Simulation summary

* ScNi2In [Fm-3m]: r2SCAN+rVV10 B0 138 GPa